DFT results

## Ba3O9Sc2W (No. 164)
r²SCAN results
total (electronic + ionic) dielectric constant: 32.8

## CuGaI4 (No. 82)
r²SCAN and r²SCAN+rVV10 results
total (electronic + ionic) dielectric constant: 6.2

## wurtzite gallium arsenide
r²SCAN results
total (electronic + ionic) dielectric constant: 12.9
experiment: GaAs (phase not stated): static permittivity = 12.9 (300 K, 4 to 18 GHz)

## BeCdS2 (No. 33)
r²SCAN results
total (electronic + ionic) dielectric constant: 8.8

## B2Ba2CaS6 (No. 12)
r²SCAN results
total (electronic + ionic) dielectric constant: 11.7

## O6RuScSr2 (No. 12)
r²SCAN and HSE06 results
total (electronic + ionic) dielectric constant: 27.4

## Ba2HfO6Ti (No. 99)
r²SCAN results
total (electronic + ionic) dielectric constant: 45.2
experiment: BaHf0.5Ti0.5O3 (alloy, cubic perovskite, Pm-3m): static permittivity = 90 (film, approximate, annealed at 700 C)

## Ba3InLaO6 (No. 167)
r²SCAN results
total (electronic + ionic) dielectric constant: 19.9

## BeS2Zn (No. 8)
r²SCAN results
total (electronic + ionic) dielectric constant: 8.0

## GdCuO2 (R-3m)
r²SCAN and HSE06 results
total (electronic + ionic) dielectric constant: 10.9

## BBaCuNdO5 (No. 100)
r²SCAN and HSE06 results
total (electronic + ionic) dielectric constant: 15.1

## F6NiPt (No. 163)
r²SCAN+U and HSE06 results
total (electronic + ionic) dielectric constant: 4.7